[GGA-PBEsol] p(2×2) buckled-dimer reconstruction of clean Ge(100), band of the Mo-O stretch of O bonded to Ge and Mo (one mode per cell) at the reacting site after the step MoO2Cl* → MoO2* + Cl* (earlier: MoO2Cl2 dissociates at its bond to Cl), in-plane cell area of 1.3 nm² (remark: the product may have lower forms): average length of the stretching bonds = 1.872 Å
[RPBE//rev-vdW-DF2] the reaction HCO* → CH* + O* on Si-terminated Mo5Si3(110): transition-state energy relative to the adsorbed reactant = 0.71 eV
[rev-vdW-DF2] Mo(OH)Cl4(ads) → MoCl4(ads) + OH(ads) on Mo/Si-terminated t-MoSi2(110): molybdenum-oxygen distance in the activated complex (bond being broken) = 3.25 Å, ν_imag of the transition state (magnitude, slab frozen) = 73 cm-1, total net Bader charge of the adsorbed species in the TS geometry = -1.40 e, ZPE correction to the forward barrier = -0.03 eV
[harmonic transition-state theory on rev-vdW-DF2] HCHO* dissociation to HCO* and H* on the PhEt-covered Ru(0001) surface (1.3 PhEt/nm²), 1.59 nm² cell, PhEt: ethylbenzene (remark: this method missed its lab check on clean surfaces' barriers): log10 of the forward rate coefficient in s⁻¹ at 200 °C = 11.7, log10 of the forward rate coefficient in s⁻¹ at 300 °C = 12.0, log10 of the forward rate coefficient in s⁻¹ at 400 °C = 12.1
[r2SCAN ΔSCF on r2SCAN+rVV10 geometries] (101) facet of SiO2 in the α-cristobalite phase capped with 4.9 OCH3 per nm², Cl atom (bonded to C of the surface) of reacted BCl3 (split into BCl2 (on O) and CH3Cl (with CH3 from the slab, with no bond to the surface)), 0.61 nm⁻² coverage (remark: its lab check passed, but had no case like this; other products may be lower): binding energy Eb of the chlorine 2p3/2 level with respect to the vacuum level of the surface without adsorbates (calibrated to one measured line) = 204.69 eV
[RPBE//r2SCAN+rVV10] (0001) surface of α-Al2O3, hydroxylated with 15.3 bridging OH per nm², reaction O-H* + (O)2InMe* → (O)3In* + CH4 (later ligand exchange; following O-H* + InMe3 → O-InMe2* + CH4 and then O-H* + O-InMe2* → (O)2InMe* + CH4; the grafted In is bonded to two O and one OH of the surface), in-plane supercell area of 1.37 nm² (remark: not checked against measurements): E(separated products) − E(initial state) = 1.16 eV, energy of reaction to the adsorbed products, without desorption = 1.21 eV, desorption energy of the gas-phase product = -0.05 eV
[r2SCAN on r2SCAN+rVV10 geometries] P-doped amorphous SiO2 (PSG) with eight Si atoms for every P atom (simulation cell Si32P4O74), reaction P=O + HCl → P(Cl)-OH of one molecule with one P=O bond, for one 1.45 Å P=O bond chosen for a low-energy transition state, attacked P bonded to 4 O, double-bonded O to 1 P (remark: not checked against measurements; the glass is a bond-switching model): encounter complex energy relative to the infinitely separated molecule and glass = -0.09 eV
[HSE] monoclinic hafnium dioxide (space group P21/c, No. 14), W_Hf-Sr_Hf pair, lowest-energy configuration for each charge state (remark: the supercell may bias an open shell's anisotropy; it may have changed its form; not checked against measurements): ε(0/-1) − E_VBM at -2% biaxial (001) strain = 3.462 eV